compound; symmetry; functional; electronic DOS at the Fermi energy [per eV per atom]
La2Ni4Sb3P; P-4m2; DFT (r2SCAN); 0.38
Mg3CuGa2; Pnma; DFT (r2SCAN); 0.27